Calculated properties

Calculations on monoclinic Mg₂Cd₄SeSTe₄ (#5) with MS1 yield a hole eff. mass (directional harmonic avg.) of 0.433 mₑ.
With r²SCAN, we obtain for orthorhombic Mg₂Cd₂SeTe₃ (#42) a hole eff. mass (directional harmonic avg.) of 0.395 mₑ, an arithmetic mean of the Voigt and Reuss shear moduli of 14.56 GPa, a modulus of elasticity (Hill average) of 39.14 GPa, a ν (Hill average) of 0.344 and a v_L (polycrystal) of 3.614 km s⁻¹.
With GGA-PBEsol, we obtain for trigonal Ag₄In₃GaO₈ (#164) (remark: doubtful) a hole eff. mass (directional harmonic avg.) of 1.225 mₑ.
With r²SCAN, we obtain for trigonal Ca₂TeCl₂ (#164) (remark: doubtful) a hole eff. mass (directional harmonic avg.) of 0.650 mₑ.
With LDA, we obtain for monoclinic RbLiCd₃O₄ (#8) a hole eff. mass (directional harmonic avg.) of 0.685 mₑ.
With GGA-PBEsol, we obtain for tetragonal B₅N₄P (#82) a hole eff. mass (directional harmonic avg.) of 0.573 mₑ, an arithmetic mean of the Voigt and Reuss shear moduli of 293.0 GPa, a modulus of elasticity (Hill average) of 668.2 GPa, a single-crystal elastic constant C11 of 662.2 GPa and a single-crystal elastic constant C12 of 110.6 GPa.
Calculations on hexagonal Li₂Be₂PAs (#187) with rSCAN (remark: doubtful) yield a hole eff. mass (directional harmonic avg.) of 0.370 mₑ.
With WC, we obtain for monoclinic CaSF₆ (#5) (remark: doubtful) a hole eff. mass (directional harmonic avg.) of 7.961 mₑ.
With WC, we obtain for orthorhombic Ca₂Zn₂AsS₂Cl (#44) (remark: doubtful: it relaxed to a cell whose proportions differ from the given one's by over 8%) a hole eff. mass (directional harmonic avg.) of 0.557 mₑ.
With r²SCAN, we obtain for orthorhombic Rb₂SiP₂ (#72) a hole eff. mass (directional harmonic avg.) of 0.884 mₑ.
With PBEsol+D3, we obtain for tetragonal BeCdSn₂P₄ (#82) a hole eff. mass (directional harmonic avg.) of 0.172 mₑ.
Calculations on trigonal CsTl₂I₃ (#164) with GGA-PBEsol yield a hole eff. mass (directional harmonic avg.) of 0.987 mₑ, an arithmetic mean of the Voigt and Reuss shear moduli of 6.09 GPa, a modulus of elasticity (Hill average) of 16.09 GPa, a single-crystal elastic constant C11 of 22.93 GPa and a single-crystal elastic constant C12 of 8.38 GPa.
With r²SCAN, we obtain for monoclinic Ba₂Sn₃O₈ (#12) a hole eff. mass (directional harmonic avg.) of 2.165 mₑ.
Calculations on AgHg2AlS4 (I-42m) with r2SCAN+D4 (remark: doubtful) yield a hole eff. mass (directional harmonic avg.) of 1.093 mₑ.
With HISS, we obtain for triclinic CsYIn₂BrCl₅ (#1) a hole eff. mass (directional harmonic avg.) of 2.474 mₑ, an arithmetic mean of the Voigt and Reuss shear moduli of 2.65 GPa, a modulus of elasticity (Hill average) of 7.08 GPa, a highest phonon frequency at q = 0 for the cell used in the calculation of 257.3 cm^-1, an energy of mixing ΔE_mix (reference states: CsYIn₂Cl₆ and CsYIn₂Br₆, both in space group R3) of -3.299 meV/atom and a ν (Hill average) of 0.337.
With WC, we obtain for orthorhombic ScGa₂AlN₄ (#38) a hole eff. mass (directional harmonic avg.) of 1.722 mₑ.
With LDA, we obtain for triclinic Sc₂Si₄O₁₁ (#2) (remark: doubtful) a hole eff. mass (directional harmonic avg.) of 5.648 mₑ.
Calculations on LiCuIn2Se4 (I-42m) with r²SCAN yield a hole eff. mass (directional harmonic avg.) of 0.425 mₑ and a highest phonon frequency at q = 0 for the cell used in the calculation of 355.1 cm^-1.
With GGA-PBEsol, we obtain for rhombohedral BaSrPCl (#160) (remark: doubtful) a hole eff. mass (directional harmonic avg.) of 0.838 mₑ.
Calculations on trigonal BaMg₅P₄ (#164) with GGA-PBEsol yield a hole eff. mass (directional harmonic avg.) of 0.291 mₑ, an arithmetic mean of the Voigt and Reuss shear moduli of 31.88 GPa, a modulus of elasticity (Hill average) of 81.13 GPa, a single-crystal elastic constant C11 of 102.6 GPa and a single-crystal elastic constant C12 of 49.10 GPa.
With LDA, we obtain for BaCa2O3 (Immm) (remark: doubtful) a hole eff. mass (directional harmonic avg.) of 0.801 mₑ.
With AK13, we obtain for tetragonal Rb₂MgI₂Cl₂ (#139) a hole eff. mass (directional harmonic avg.) of 1.421 mₑ.
With TM, we obtain for Cs2PtI2Br2 (Pmm2) (remark: doubtful) a hole eff. mass (directional harmonic avg.) of 3.164 mₑ.
Calculations on SrCaSn2Te2S2 (P2/m) with r²SCAN yield a hole eff. mass (directional harmonic avg.) of 0.295 mₑ and a highest phonon frequency at q = 0 for the cell used in the calculation of 223.5 cm^-1.
With mBEEF, we obtain for trigonal HfZr₂SSe₅ (#156) a hole eff. mass (directional harmonic avg.) of 0.315 mₑ.
Calculations on rhombohedral Li₂B₂ZrO₆ (#166) with GGA-PBEsol yield a hole eff. mass (directional harmonic avg.) of 1.680 mₑ.
Calculations on Al2NP (Pmc21) with WC yield a hole eff. mass (directional harmonic avg.) of 0.450 mₑ.
Calculations on SrTiIrIn (F-43m) with r²SCAN (remark: doubtful) yield a hole eff. mass (directional harmonic avg.) of 0.591 mₑ.
With EV93, we obtain for monoclinic Mg₂Zn₄S₃Se₃ (#10) (remark: doubtful: the gap is so narrow that the bands may be inverted) a hole eff. mass (directional harmonic avg.) of 0.444 mₑ.
Calculations on orthorhombic Cs₅ClI₄ (#71) with MGGAC (remark: doubtful) yield a hole eff. mass (directional harmonic avg.) of 1.832 mₑ.
With LDA, we obtain for Cd4Al2AsPN8 (Pm) a hole eff. mass (directional harmonic avg.) of 1.337 mₑ and an energy of mixing ΔE_mix (reference states: Cd₂AlPN₄ and Cd₂AlAsN₄, both in space group Pmn21) of 4.736 meV/atom.
With r²SCAN, we obtain for trigonal Na₂ThAs₂ (#164) (remark: doubtful) a hole eff. mass (directional harmonic avg.) of 0.999 mₑ.